Computed values

r²SCAN run on Ni₅UGe₃ [Pnma] finished: electronic density of states N(EF) with SO coupling = 0.72 per eV per atom
r²SCAN run on CoRh4Pt5 [Pmmm] finished: electronic density of states N(EF) with SO coupling = 1.34 per eV per atom, cohesive energy including spin-orbit coupling = 5.18 eV per atom
r2SCAN+rVV10 run on CuPbAg₂Br₆ [P1] finished: electronic density of states N(EF) with SO coupling = 0.23 per eV per atom
r²SCAN run on Ta3Co3N [Fd-3m] finished: electronic density of states N(EF) with SO coupling = 0.77 per eV per atom, cohesive energy including spin-orbit coupling = 6.38 eV per atom
r²SCAN run on Ga₂Pd₄HfSc [P-6m2] finished: electronic density of states N(EF) with SO coupling = 0.57 per eV per atom
r²SCAN run on BiSn₃Pt₄Sr₂ [P-4m2] finished: electronic density of states N(EF) with SO coupling = 0.45 per eV per atom
r²SCAN run on Ir₃Ru₂ [P2₁/m] finished: electronic density of states N(EF) with SO coupling = 0.98 per eV per atom, cohesive energy including spin-orbit coupling = 6.30 eV per atom
r²SCAN run on HfCo2RuB [P4/mmm] finished: electronic density of states N(EF) with SO coupling = 0.37 per eV per atom, cohesive energy including spin-orbit coupling = 5.91 eV per atom